Simulation summary

formula, space group, system, method, remark, result
RuSnFeO6 (110) surface, "P42nm, no. 102", "terminated by 3 O, with Fe2Sn2Ru2O6 beneath", DFT-r2SCAN, -, tensile surface stress averaged over directions 2.0 N/m
BaSrCuO3, Immm, random alloy, DFT-r2SCAN, -, mixing energy 15.7 meV/atom; interaction parameter 0.188 eV per shared site; net spin moment 0.00 μB/atom; density 5.91 g/cm³; volume above Vegard's law 0.3 %
α-quartz SiO2, P3221, P on Si's site, DFT-HSE06, -, transition level above valence band (+1/-1) 6.03 eV; transition level below conduction band (+1/-1) 1.76 eV
NiPr2BaO5 (100) surface, "Immm, no. 71", "NiPr2BaO5-terminated, with NiPr2BaO5 beneath", r2SCAN+U, 4f moments left out, moment within spheres of topmost atoms (Ni) 1.61 μB
quartz-type BAsO4, P3121, "(10-12) surface, ending in O over O and BAsO4", DFT-r2SCAN, -, outer atoms move out from slab middle (O) 0.22 Å
Ba2TeF2 (001) surface, "I4/mmm, no. 139", "terminated by a half-occupied layer of Te, with Ba beneath, from the bulk band edges", DFT-HSE06, -, electron affinity 3.0 eV
PrNaTe2, "Fd-3m, no. 227", Na_i center, DFT-HSE06, 4f levels left out, transition level above valence band (+1/0) 1.60 eV; transition level below conduction band (+1/0) 0.02 eV
Au2Mg3Sc (001) surface, "Pmc21, no. 26", "Mg-terminated, with Au beneath", DFT-r2SCAN, -, work function 3.6 eV
HgxMg1−xS (x = 0.745), "F-43m, no. 216", configurationally random alloy, DFT-HSE06, -, calculated band gap 1.2 eV
zircon-type hafnium silicate, -, H_i–P_Si complex, DFT-HSE06, -, net spin moment (charge +2) 0 μB; net spin moment (charge 0) 0 μB; net spin moment (charge -2) 0 μB
Ca5BaTe6, "C2/m, no. 12", Te_i center, DFT-HSE06, -, transition level above valence band (+1/0) 0.11 eV; transition level below conduction band (+1/0) 2.15 eV
Sr2InGa7, P-4m2, "(001) surface, ending in Sr over Ga and 2 Ga and, on the other side, ending in Ga over InGa", DFT-r2SCAN, -, mean surface energy 1.00 J/m²; mean tensile surface stress averaged over directions 0.6 N/m
Cr2Ag2GeS6 (010) surface, "C2/m, no. 12", "GeS2-terminated, with AgCr beneath, from the bulk band edges", DFT-r2SCAN, -, electron affinity 5.1 eV
corundum (alumina), -, La_Al–Ca_Al complex, DFT-HSE06, shallow levels aren't counted, highest stable charge 2 e; lowest stable charge -1 e
GaAgSiSe4, "I-4, no. 82", vanadium at the gallium position, r2SCAN+rVV10 with HSE06 band edges, -, emission width at 300 K (hole capture at charge -1) 0.33 eV
monoclinic vanadium sesquioxide (100) surface, -, "O-terminated, with V beneath", r2SCAN+U, -, surface energy 1.3 J/m²
zirconium pentatelluride (041) surface, "Cmcm, no. 63", "terminated by Te (out of 3 Te), with Te, Zr, Te, 3 Te, 2 Te (out of 3 Te) and Te beneath", r2SCAN+rVV10, -, outer atoms move out from slab middle (Te) 0.08 Å
BiZnSr2N (001) surface, "P21/m, no. 11", "Sr-terminated, with Bi beneath, from the bulk band edges", r2SCAN+rVV10, -, ionization potential 2.5 eV
PtSr6N, "C2/m, no. 12", -, r2SCAN+rVV10, -, net moment 0.1 μB per atom
Bi2CaO6 (11-21) surface, "P-31m, no. 162", "terminated by a half-occupied layer of Bi, with O beneath", DFT-r2SCAN, -, surface energy 0.8 J/m²
BiTi8O7, Cmmm, "(010) surface, ending in BiTi2O over 2 O", DFT-r2SCAN, -, work function 2.9 eV
Sn3Ti2, "Cmce, no. 64", "neutral V_Sn center, 8e site (0.25, 0.02, 0.25), under Sn-rich conditions", DFT-r2SCAN, -, defect formation energy 1.3 eV
AgAlTeSe, Cc, "(110) surface, ending in Se over Al, from the bulk band edges", r2SCAN+rVV10, -, ionization potential 5.7 eV
bytízite (Cu3SbSe3), -, H_i center, r2SCAN with HSE06 band edges, -, transition level above valence band (+1/-1) 0.55 eV; transition level below conduction band (+1/-1) 0.76 eV